First-principles data

According to HSE06, C1 Ge1 (R-3m) (+3% biaxial strain in the (10-10) plane) has a calculated Eg^dir of 2.398 eV.

According to mBEEF, IrRh2Al4 intermetallic (Cmmm) has a volume of 14 A^3/atom.

According to r2SCAN+rVV10, SnPbGe2 (Pmc21) (+1.6% biaxial strain in the (001) plane) has a calculated band gap of 0.0 eV.

According to r2SCAN+D3(BJ)-ATM, Ag2ScGaSe2Te2 (C2) has a calculated Eg^dir of 1.568 eV.

At the PET-OMat-S (machine-learned potential) level, Cd3 Pb1 Se2 Te2 (Cm) (on the lattice of PbGe3Se2Te2) shows a lowest zone-center optical phonon frequency (negative if imaginary) of -40.62 cm^-1.

According to HSEsol+SOC, Mg2 Se3 Si1 Te1 (Cm) has a calculated band gap of 3.1 eV.

According to PET-OMat-S (machine-learned potential), delta-Ni2Al3 (P-3m1) has a volume of 14 A^3/atom.

According to PBEsol, 9R-BaSiO3 (-4.5% uniaxial strain along [1-100]) has an E(ε) − E(0) of 19.06 meV/atom and a stress along the uniaxial loading direction (positive for tension) of -11.89 GPa.

According to r2SCAN, the magnesium gallium hafnium oxide MgGa2HfO6 (R3) (+1.2% uniaxial strain along [11-20]) has a volume of 11 A^3/atom.

At the MS0 level, Ca2YAgSe4 (P2/m) shows a formation energy from the elements of -1.7 eV per atom.

According to optPBE-vdW, SrPt2ZnGa intermetallic (I-4m2) has a calculated band gap of 0.0 eV.

According to HSE06, CsCuC2 (P4/mmm) has a calculated Eg^dir of 2.976 eV.